| Formula | Symmetry | Functional | Result |
|---|---|---|---|
| monoclinic YCN2F | P21/m | r²SCAN | electron effective mass m* 1.20 m_0 |
| tetragonal Ni3CoZr2Si4 | P-4m2 | r²SCAN | Co NQCC (absolute value) 23.9 MHz; highest pure quadrupole resonance frequency of cobalt 5.11 MHz |
| monoclinic ZnRhMg2 | Pm | r²SCAN | real part of the dielectric function at 633 nm -2.6; Im(ε) at 633 nm 15 |
| YNi4Al8 | I4/mmm | r²SCAN | intraband plasma frequency 4.28 eV; Fermi velocity vF (rms) 5.44 ×10⁵ m/s; ρ0λ product 15.9 ×10⁻¹⁶ Ω m²; ωp,min 3.96 eV; highest plasma frequency ωp in any direction 4.44 eV; ρ0λ along the best axis 15.2 ×10⁻¹⁶ Ω m² |
| monoclinic GaPt8Pd2 | C2/m | r²SCAN | D(EF) with spin-orbit interaction 1.07 per eV per atom |
| rhombohedral Cu6RhNiSr2 | R-3 | r²SCAN | shortest Cu–Cu bond length 2.43 angstrom; nearest-neighbour Ni–Cu distance 2.44 angstrom; nearest-neighbour Rh–Cu distance 2.45 angstrom; nearest-neighbour Sr–Rh distance 2.88 angstrom |
| monoclinic AlB12C2 | Cm | r²SCAN | slope of Eg versus pressure -1.8 meV/GPa; calculated V(dE_g/dV) 0.42 eV; calculated V(∂Eg^dir/∂V) -0.04 eV; normalized volume derivative of the magnetic moment, (V/M)(dM/dV) 0.34; inverse volume compressibility 230 GPa |
| tetragonal Al4Pd3La2Ge | P-4m2 | r²SCAN | ⟨q_Bader⟩(La) 1.53 e; ⟨q_Bader⟩(Pd) -2.35 e; ⟨q_Bader⟩(Al) 1.37 e; ⟨q_Bader⟩(Ge) -1.48 e |
| monoclinic C10H6N4O4S2 | P21/c | r2SCAN+rVV10 | per-atom electron population of the occupied N(2p) states 2.6; VBM-referenced center of mass of the occupied N 2p partial DOS -5.86 eV; per-atom electron population of the occupied S(3p) states 3.7; VBM-referenced center of mass of the occupied S 3p partial DOS -3.74 eV |
| tetragonal Ni6SrAs2 | P4/mmm | r²SCAN | C11 207 GPa; C12 -1.3 GPa; C13 80.9 GPa; C33 99.2 GPa; C44 45.7 GPa; C66 2.4 GPa |
| orthorhombic Al4FeCa | Pmma | r²SCAN | normalized volume derivative of the magnetic moment, (V/M)(dM/dV) 1.56; inverse volume compressibility 72.9 GPa |
| Pd5TeSe12 | C2/m | r2SCAN+rVV10 | intraband plasma frequency 1.08 eV; Fermi velocity vF (rms) 2.53 ×10⁵ m/s; ρ0λ product 115 ×10⁻¹⁶ Ω m²; ωp,min 1.02 eV; highest plasma frequency ωp in any direction 1.16 eV; ρ0λ along the best axis 101 ×10⁻¹⁶ Ω m² |
| Ca6Ni2Sn | Immm | r²SCAN | volume-normalised absorption cross-section of a small spherical particle in water over 400–700 nm 23 μm²/μm³; volume-normalised absorption cross-section of a small spherical particle in water over 700–1350 nm 7.7 μm²/μm³ |
| MgRhIn3 | Cmcm | r²SCAN | imaginary part of the dielectric constant due to interband transitions at 3 eV 13; imaginary part of the dielectric constant due to interband transitions at 5 eV 4.9 |
| full-Heusler AlMnIr2 | - | r²SCAN | ⟨q_Bader⟩(Ir) -1.60 e; ⟨q_Bader⟩(Mn) 0.98 e; ⟨q_Bader⟩(Al) 2.21 e |
| rhombohedral PaHgRb2Cl6 | R3 | r2SCAN+rVV10 shifted to the HSE06 gap | threshold energy for direct absorption of 1 per micrometer 4.81 eV; calculated absorption onset energy minus bandgap 1.36 eV; threshold energy for direct absorption of 10 per micrometer 5.28 eV; absorption coefficient at 589 nm from direct transitions 0.00 per μm; ideal solar cell efficiency for a 0.5 μm thick absorber with direct absorption only 0.1 % |